rVV10 gives a neutral vacant germanium site (site 2 of 2) in Bi1 Ge2 Sb1 Te5 (space group R3m, rhombohedral) (36-atom cell, from the pure elements) a formation energy of 0.86 eV.
DFT (PBEsol) predicts that a neutral vacant aluminum site (next to 2 Co, 4 Ir and 2 Ni) in Al4 Co2 Ir1 Ni1 (space group Pmm2, orthorhombic) (32-atom cell, from the pure elements) has a formation energy of 2.59 eV.
r2SCAN meta-GGA predicts that a neutral vacant nitrogen site in rock salt ZrN (space group Fm-3m, cubic) (32-atom cell, Zr-rich) has a formation energy of -0.28 eV.
MACE-MPA-0+D3(BJ) (machine-learned potential) gives a neutral germanium-on-magnesium antisite (site 1 of 2) in Ge1 Mg4 O8 Si1 (space group P3m1, trigonal) (28-atom cell, from the pure elements) a formation energy of 5.30 eV.